At the r2SCAN+rVV10 level, a Ru atom (in C6H8Ru; bonded to 4 C, and to O and 3 Mo of the surface) of reacted (benzene)(1,3-cyclohexadiene)ruthenium (split into C6H8Ru (on Mo and O) and C6H6 (with no bond to the surface)) on Mo(110), with half a layer of O in threefold hollows (2×1) (coverage 0.89 per nm²) (remark: other products may be lower) shows a d_min(Ru–C) of 2.17 angstrom, a largest bonded Ru–C distance of 2.22 angstrom, a r(Ru_ads–O_surf) of 2.13 angstrom, a minimum Ru–Mo bond distance to the substrate of 2.46 angstrom, a max. Ru-Mo bond length (adsorbate-substrate) of 2.96 angstrom and a z − z(top heavy atom of the adsorbate-free surface) of 0.8 angstrom. According to r2SCAN+rVV10, a Ru atom (bonded to 6 C, and to 3 Ir of the surface) of intact adsorbed RuCp2 on Ir(111) (clean surface) (adsorbed at an areal density of 0.98/nm²) (remark: partly dissociated, with a bond stretched by over 18%; at best metastable, as a reacted form is lower) has a d_min(Ru–C) of 2.15 angstrom, a largest bonded Ru–C distance of 2.25 angstrom, a minimum Ru–Ir bond distance to the substrate of 2.60 angstrom, a max. Ru-Ir bond length (adsorbate-substrate) of 2.67 angstrom and a z − z(top heavy atom of the adsorbate-free surface) of 2.2 angstrom. According to r2SCAN+rVV10, a Ru atom (bonded to 10 C, and to Al of the surface) of intact adsorbed RuCp2 on bare α-Al2O3(0001) (coverage 0.73 per nm²) has a d_min(Ru–C) of 2.17 angstrom, a largest bonded Ru–C distance of 2.22 angstrom, a r(Ru_ads–Al_surf) of 2.88 angstrom and a z − z(top heavy atom of the adsorbate-free surface) of 3.3 angstrom. At the r2SCAN+rVV10 level, a Ru atom (bonded to 8 C) of intact adsorbed RuCpEt(CO)2 on bare Ru(0001) (coverage 0.99 per nm²) (remark: at best metastable, as a reacted form is lower) shows a d_min(Ru–C) of 1.98 angstrom, a largest bonded Ru–C distance of 2.35 angstrom and a z − z(top heavy atom of the adsorbate-free surface) of 2.4 angstrom. At the r2SCAN+rVV10 level, a Ru atom (in a molecule with no bond to the surface; bonded to 8 C) of intact adsorbed RuCpEt(CO)2 on non-crystalline SiO2 carrying 4.1 OH per nm² of surface (adsorbed at an areal density of 0.69/nm²) (remark: one small patch, and a learned potential made the glass; the surface is metastable, as it has a lower form) shows a d_min(Ru–C) of 1.82 angstrom, a largest bonded Ru–C distance of 2.30 angstrom and a z − z(top heavy atom of the adsorbate-free surface) of -0.1 angstrom. According to r2SCAN+rVV10, a Ru atom (bonded to 10 C) of gaseous (2,4-dimethylpentadienyl)(ethylcyclopentadienyl)ruthenium (Ru(EtCp)(dmpd)) (molecule in vacuo) has a d_min(Ru–C) of 2.15 angstrom and a largest bonded Ru–C distance of 2.23 angstrom. According to r2SCAN+rVV10, a Ru atom (in C7H9Ru; bonded to 5 C, and to 3 O and Hf of the surface) of the adsorbed product of the step O-H* + Ru(EtCp)(dmpd) → O-Ru(EtCp)* + Hdmpd (dmpd = 2,4-dimethylpentadienyl) on OH-terminated m-HfO2(-111) (terminal OH: 2.3 nm⁻², bridging OH: 2.3 nm⁻²) (adsorbed at an areal density of 0.76/nm²) (remark: the product may have lower forms) has a d_min(Ru–C) of 2.11 angstrom, a largest bonded Ru–C distance of 2.15 angstrom, a minimum Ru–O bond distance to the substrate of 2.09 angstrom, a max. Ru-O bond length (adsorbate-substrate) of 2.26 angstrom, a r(Ru_ads–Hf_surf) of 2.78 angstrom and a z − z(top heavy atom of the adsorbate-free surface) of 0.6 angstrom. According to r2SCAN+rVV10, a Ru atom (bonded to 7 C, and to 2 Al of the surface) of intact adsorbed tricarbonyl(1,3-cyclohexadiene)ruthenium on bare RuAl(110) (coverage 1.00 per nm²) has a d_min(Ru–C) of 2.05 angstrom, a largest bonded Ru–C distance of 2.35 angstrom, a minimum Ru–Al bond distance to the substrate of 2.64 angstrom, a max. Ru-Al bond length (adsorbate-substrate) of 2.67 angstrom and a z − z(top heavy atom of the adsorbate-free surface) of 2.1 angstrom. According to r2SCAN+rVV10, a Ru atom (in C8H10O2Ru; bonded to 6 C, and to Rh of the surface) of the adsorbed product of the step Ru(dmbd)(CO)3 → Ru(dmbd)(CO)2* + CO* (dmbd = 2,3-dimethylbutadiene) on bare Rh(111) (coverage 1.01 per nm²) (remark: the product may have lower forms) has a d_min(Ru–C) of 1.99 angstrom, a largest bonded Ru–C distance of 2.22 angstrom, a r(Ru_ads–Rh_surf) of 2.61 angstrom and a z − z(top heavy atom of the adsorbate-free surface) of 2.2 angstrom. According to r2SCAN+rVV10, a Ru atom (in a molecule with no bond to the surface; bonded to 10 C) of intact adsorbed Ru(EtCp)2 on bare, unpassivated (110) NiAl (adsorbed at an areal density of 1.08/nm²) has a d_min(Ru–C) of 2.17 angstrom, a largest bonded Ru–C distance of 2.20 angstrom and a z − z(top heavy atom of the adsorbate-free surface) of 4.3 angstrom.